Computed values

Ir2Si [Pnma], (001) surface, 11.5 Å film by N12 → DOS near EF (about ±0.2 eV) 0.656 states/eV per atom
ThAsS [P4/nmm] by DFT-r2SCAN → DOS near EF (about ±0.2 eV) 0.321 states/eV per atom
(100) Sc2AgGa2 surface [P4/mbm], 10.1 Å thick film by vdW-DF3-opt2 → DOS near EF (about ±0.2 eV) 0.972 states/eV per atom
(100) Au2In2Bi surface [Cmc21], 6.4 Å thick film by DFT-r2SCAN (remark: doubtful) → DOS near EF (about ±0.2 eV) 0.294 states/eV per atom
(10-10) La3Sb2S surface [P-3m1], 11.5 Å thick film by DFT-PBEsol → DOS near EF (about ±0.2 eV) 0.566 states/eV per atom
(101) Co4PdAl5 surface [P4/mmm], 5.5 Å thick film by r2SCAN+rVV10 → DOS near EF (about ±0.2 eV) 0.376 states/eV per atom, degree of spin polarisation around EF 2.35 %, largest local spin magnetic moment μ_spin 1.790 μB
Pt5Ni4, (001) slab, ~8 Å slab cut parallel to {210} of the cubic parent structure, with Au occupying the outermost Ni sites by DFT (LDA) → DOS near EF (about ±0.2 eV) 1.494 states/eV per atom, degree of spin polarisation around EF -26.06 %, largest local spin magnetic moment μ_spin 0.600 μB
HfTa3C2As2 [P3m1] by DFT-HSE06 → DOS near EF (about ±0.2 eV) 0.209 states/eV per atom
LaRuCo2 [R3m], (11-20) surface, 6.2 Å film by DFT-HSE06 → DOS near EF (about ±0.2 eV) 0.353 states/eV per atom, degree of spin polarisation around EF -10.65 %, largest local spin magnetic moment μ_spin 2.265 μB
TaWMo2, (010) film, about 9 Å thick (on the ordered crystal's own axes), with Ru for the outermost Mo by DFT (LDA) → DOS near EF (about ±0.2 eV) 0.980 states/eV per atom
(10-10) AuBi surface [P63/mmc], 4.0 Å thick film by DFT-HSE06 → DOS near EF (about ±0.2 eV) 0.215 states/eV per atom
YbAuIn [P-62m], (10-10) surface, 6.7 Å film by DFT-PBEsol (remark: doubtful) → DOS near EF (about ±0.2 eV) 1.397 states/eV per atom
NbPt2 [Immm] by r2SCAN+SOC → DOS near EF (about ±0.2 eV) 0.536 states/eV per atom, average band velocity magnitude at EF 6.039 10⁵ m/s
Ba2Pt [R-3m], (11-20) surface, 13.5 Å film by TM → DOS near EF (about ±0.2 eV) 0.662 states/eV per atom
TiNbCAs [P-6m2] by DFT-PBEsol → DOS near EF (about ±0.2 eV) 0.331 states/eV per atom, G_Hill 127.6 GPa, Young's modulus (Voigt–Reuss–Hill average) 317.0 GPa, elastic tensor component C11 328.2 GPa, elastic tensor component C12 126.5 GPa, elastic tensor component C13 147.1 GPa
(100) Rh2CoSn surface [I4/mmm], 8.0 Å thick film by DFT-PBEsol → DOS near EF (about ±0.2 eV) 1.445 states/eV per atom, degree of spin polarisation around EF -52.32 %, largest local spin magnetic moment μ_spin 1.872 μB